Calculated properties

[PBE0-D3(BJ) on r²SCAN+rVV10 geometries] sp²-hybridized amorphous BN, one H2 molecule, lowest-energy solute site in one amorphous cell, centred 2.85 Å from the nearest atom of the solute-free host, minimum solute–host separation r(H–B) = 2.69 Å (remark: not checked against measurements; the glass is a bond-switching model; for the intact gas, which may also react with the glass): gas insertion energy E_ins (w.r.t. the free gas, negative for binding) = -0.16 eV
[PBEsol on r²SCAN geometries] WC [P-6m2], interstitial Mg (remark: not checked against measurements): E_sol(Mg) vs. bulk Mg = 9.00 eV
[RPBE on r²SCAN geometries] scandium trialuminide [Pm-3m, cubic], W_Sc defect, rich limits from the elemental reference phases or the onset of spontaneous vacancy formation, neglecting secondary compound phases (remark: not checked against measurements): W impurity formation energy in the Al-rich limit, referenced to bulk W = 0.44 eV, W impurity formation energy in the Sc-rich limit, referenced to bulk W = 2.19 eV
[rev-vdW-DF2 on r²SCAN+rVV10 geometries] amorphous SiO2 of low density, one Ne atom, at one cell's lowest site, centred 3.07 Å from the nearest atom of the undisturbed glass, closest contact Ne to O 3.08 Å (remark: not checked against measurements; the glass is a bond-switching model): gas insertion energy E_ins (w.r.t. the free gas, negative for binding) = -0.08 eV
[PBEsol on r²SCAN geometries] amorphous Si4O5N2 with one added Ca atom, total charge +2, EF halfway between the band edges, sample mean over cells with the metal at each cell's lowest-energy site (remark: not checked against measurements; a learned potential made the glass): insertion energy relative to bulk Ca = -1.58 eV, formation energy with μ_Ca set to the energy of an isolated Ca atom = -3.69 eV
[r²SCAN+rVV10 on r²SCAN geometries] an extra Li atom in amorphous Si2N2O, charge 0, mean over cells' lowest sites (remark: not checked against measurements; a learned potential made the glass; an electronic state is unsure; the guest binds to a flaw of the glass in some cells; charge or spin leaves the guest in some cells): insertion energy relative to bulk Li = -1.08 eV, formation energy with μ_Li set to the energy of an isolated Li atom = -2.70 eV
[DD-PBE0 on r²SCAN geometries] an extra Mo atom in amorphous La2O3, charge +4, Fermi level at mid-gap, mean over cells' lowest sites (remark: not checked against measurements; a learned potential made the glass; the glass settled further in some cells; this method may prefer other sites): formation energy with μ_Mo set to the energy of an isolated Mo atom = -5.99 eV
[PBE0-D3(BJ) on r²SCAN+rVV10 geometries] methyl-terminated OSG (SiCOH) with Me/Si ≈ 0.67 (Si27C18O45H54 cell), one NH3 molecule, guest in the most stable position of one cell, its centre 2.11 Å from the nearest atom of the empty glass, nearest guest–host pair H–H at 2.22 Å (remark: not checked against measurements; the glass is a bond-switching model): gas insertion energy E_ins (w.r.t. the free gas, negative for binding) = -0.32 eV
[RPBE on rescaled r²SCAN geometries] tantalum carbide [Fm-3m, cubic], F_i defect, most stable configuration, F on the site of a displaced C atom, 6 Ta and 4 C neighboring F, host C left off lattice positions, F from HF with H2 evolution (remark: not checked against measurements): solution energy without ZPE correction = 5.76 eV, energy of dissolution (r2SCAN ZPVE included) = 5.71 eV
[DD-PBE0 on r²SCAN geometries] an extra Ca atom in organosilicate glass (SiCOH) with CH2 as a quarter of its bridges, charge 0, mean over cells' lowest sites (remark: not checked against measurements; the glass is a bond-switching model): formation energy with μ_Ca set to the energy of an isolated Ca atom = -1.44 eV
[PBEsol on r²SCAN geometries] titanium nitride [Fm-3m, cubic], Ta_Ti defect, rich limits from the elemental reference phases or the onset of spontaneous vacancy formation, neglecting secondary compound phases (remark: not checked against measurements): Ta impurity formation energy in the Ti-rich limit, referenced to bulk Ta = 0.42 eV, Ta impurity formation energy in the N-rich limit, referenced to bulk Ta = -2.11 eV
[RPBE on r²SCAN geometries] zirconium nitride [Fm-3m, cubic], Na_i defect (remark: not checked against measurements): E_sol(Na) vs. bulk Na = 8.78 eV
[r2SCAN meta-GGA] molybdenum mononitride [Pnma, orthorhombic], Ti_Mo defect (remark: not checked against measurements; the perfect host can distort, which makes this less sure): E_sol(Ti), μ_Ti = E_bulk(Ti), μ_Mo = E_bulk(Mo) = -2.46 eV
[rev-vdW-DF2 on r²SCAN+rVV10 geometries] amorphous SiOCN with 11 at.% H (Si40O40N18C10H14 model), one H2 molecule, guest in the most stable position of one cell, its centre 2.45 Å from the nearest atom of the empty glass, nearest guest–host pair H–H at 2.42 Å (remark: not checked against measurements; the glass is a bond-switching model): gas insertion energy E_ins (w.r.t. the free gas, negative for binding) = -0.15 eV
[PBE0-D3(BJ) on r²SCAN+rVV10 geometries] hydrogenated amorphous silicon carbonitride (SiCN:H) with 21% H (modelled as Si46N32C26H28), one CO2 molecule, at one cell's lowest site, centred 2.44 Å from the nearest atom of the undisturbed glass, closest contact C to H 2.52 Å (remark: not checked against measurements; the glass is a bond-switching model; for the intact gas, which may also react with the glass): gas insertion energy E_ins (w.r.t. the free gas, negative for binding) = -0.41 eV
[r²SCAN+rVV10 on rescaled r²SCAN geometries] vanadium disilicide [P6222, hexagonal], one H atom captured by the V monovacancy, H coordination: 1 V + 2 Si, incl. E_f of the V vacancy, μ_H from H2(g), μ_V from elemental V (remark: not checked against measurements): solution energy without ZPE correction = 3.80 eV, energy of dissolution (r2SCAN ZPVE included) = 3.85 eV
[r²SCAN+rVV10] glassy TiO2, one H2O molecule, lowest-energy solute site in one amorphous cell, centred 2.31 Å from the nearest atom of the solute-free host, minimum solute–host separation r(H–O) = 1.58 Å (remark: not checked against measurements; a learned potential made the glass; for the intact gas, which may also react with the glass): gas insertion energy E_ins (w.r.t. the free gas, negative for binding) = -0.82 eV, ZPE correction to the solution energy = 0.12 eV
[DD-PBE0 on r²SCAN geometries] interstitial Mo atom in phosphosilicate glass with P/Si ratio 1/8, total charge +1, EF halfway between the band edges, sample mean over cells with the metal at each cell's lowest-energy site (remark: not checked against measurements; the glass is a bond-switching model; this method may prefer other sites): formation energy with μ_Mo set to the energy of an isolated Mo atom = -1.90 eV
[RPBE on r²SCAN geometries] zirconium [P63/mmc, hexagonal], Cu_Zr defect (remark: not checked against measurements): E_sol(Cu) vs. bulk Cu = 0.39 eV
[r2SCAN meta-GGA] Ru2Al3 [I4/mmm, tetragonal], N_i defect, most stable position, N coordination: 2 Al + 4 Ru, N source: N2(g) (remark: not checked against measurements): solution energy without ZPE correction = 0.38 eV, heat of solution with zero-point correction = 0.42 eV
[r²SCAN on r²SCAN+rVV10 geometries] SiO2 glass with six Si atoms per OH group (represented by Si36O75H6), one CH4 molecule, lowest-energy solute site in one amorphous cell, centred 3.14 Å from the nearest atom of the solute-free host, minimum solute–host separation r(H–O) = 2.69 Å (remark: not checked against measurements; the glass is a bond-switching model): gas insertion energy E_ins (w.r.t. the free gas, negative for binding) = -0.07 eV
[r²SCAN+rVV10 on rescaled r²SCAN geometries] dititanium nitride [P42/mnm, tetragonal], one O atom captured by the Ti monovacancy, vacancy creation plus O insertion beside 5 Ti and 2 N, H2O dissociating to supply O and give off H2, removed Ti at the pure element's chemical potential (remark: not checked against measurements): solution energy without ZPE correction = 1.59 eV, energy of dissolution (r2SCAN ZPVE included) = 1.36 eV
[RPBE] cobalt [P63/mmc, hexagonal], O–vacancy complex, FM state, O 5-fold coordinated to Co, vacancy formation energy included, O chemical potential from O2(g) (remark: not checked against measurements): solution energy without ZPE correction = 1.00 eV, heat of solution with zero-point correction = 1.02 eV
[PBEsol on r²SCAN geometries] W [Pm-3n], Al on W's site, the lowest of the inequivalent sites (remark: not checked against measurements): E_sol(Al) vs. bulk Al = 0.12 eV